Calculated properties

| Compound | System | Functional | Remark | Result |
|---|---|---|---|---|
| reaction of adsorbed N,N'-dimethylacetamidinate with adsorbed H2O to give adsorbed N,N'-dimethylacetamidine and adsorbed OH on Ru(0001) | HMe-amd: N,N'-dimethylacetamidine, Me-amd: N,N'-dimethylacetamidinate | harmonic transition-state theory on r2SCAN+rVV10//rev-vdW-DF2 | the same calculation in rev-vdW-DF2 missed its lab check on barriers | base-10 logarithm of the per-site forward rate constant in s⁻¹ at 200 °C and unit coverages 9.6; base-10 logarithm of the per-site forward rate constant in s⁻¹ at 300 °C and unit coverages 9.7; base-10 logarithm of the per-site forward rate constant in s⁻¹ at 400 °C and unit coverages 9.8; common logarithm of the rate constant of the back reaction in s⁻¹ per site, at 300 °C and unit coverages 10.4 |
| surface reaction BHI2_ads → BHI_ads + I_ads on single-crystal Mo(321) | - | harmonic transition-state theory on optB88-vdW//rev-vdW-DF2 | the same calculation in rev-vdW-DF2 missed its lab check on barriers; no saddle, as the path falls straight to the products; further bonds break past the saddle | lg(k_fwd/s⁻¹) at 200 °C 12.1; lg(k_fwd/s⁻¹) at 300 °C 12.2; lg(k_fwd/s⁻¹) at 400 °C 12.3; common logarithm of the rate constant of the back reaction in s⁻¹ per site, at 300 °C and unit coverages -14.2; log10 of the reactive sticking coefficient at 300 °C 0.0 |